Q: What does r2SCAN+rVV10 give for cubic CdSe(110)/tetragonal InGaAs2(100) [zincblende (110)]?
A: The work of separation is 1.20 J/m², the shortest distance across is 2.48 Å and the interface dipole is -0.00304 eV.